| Compound | Space group | Method | net magnetization [μB per atom] |
|---|---|---|---|
| YAgAsBr | P-3m1, #164 | r2SCAN+rVV10 | 0.0 |
| Mo6N7 | P63mc, #186 | DFT-r2SCAN | 0.0 |
| ReAs | P213, #198 | DFT-r2SCAN | 0.0 |
| ZnBeTe2 | I-42d | r2SCAN+rVV10 | 0.0 |
| CeMgZr3N6 | Cmc21, #36 | DFT-r2SCAN | 0.0 |
| As2Se3 (arsenic(III) selenide) | P21/m, #11 | r2SCAN+rVV10 | 0.0 |
| KBa2CrTa2O9 | P-3m1, #164 | DFT-r2SCAN | 0.0 |
| MnP2O7 | P21 | r2SCAN+U | 0.0 |